single H atom adsorbed on θ-CuAl2(001) (Al termination) bearing 8.2 preadsorbed N per nm², 1.46 nm² cell | rev-vdW-DF2 (remark: this method missed its lab check on clean surfaces; the surface itself rearranges; the layer rearranges into a lower form than its reference; the search may have missed a lower arrangement of the layer; may include a further rebuilding of the surface) | formation energy (against H2(g)): -0.16 eV | change in adsorption energy from the clean surface (positive if weaker): -0.07 eV
NiCl/Cl-covered δ-Ni2Si(100) (b < a < c, Ni-terminated, 5.7 Cl/nm²), 1.05 nm² cell | rev-vdW-DF2 (remark: this method missed its lab check on clean surfaces; an adsorbed state may be short-lived) | formation energy (against Ni(s), HCl(g) and H2(g)): -1.01 eV | change in adsorption energy from the clean surface (positive if weaker): 0.33 eV
V_O near the amorphous-Al2O3/SnO(001) interface, 4.9 Å into the amorphous Al2O3 from interface 2, at a site bonded to 3 Al, Fermi level at the VBM of SnO, against O2 molecules | r2SCAN+rVV10 (remark: one site in one model; a lower structure may be missing; not checked against measurements) | formation energy (charge +2): 6.68 eV
SiH3SiH2SiH2/N(CH3)2-covered tetragonal MoSi2(112) (Si-terminated, 4.0 N(CH3)2/nm²), 1.24 nm² cell | optB88-vdW//rev-vdW-DF2 (remark: the same calculation in rev-vdW-DF2 missed its lab check on clean surfaces) | formation energy (against SiH4(g) and H2(g)): -0.48 eV | change in adsorption energy from the clean surface (positive if weaker): 0.58 eV